DFT results

formula; symmetry; theory; formation energy [eV/atom]
SnGaAg5Cu; Amm2; r2SCAN; 0.06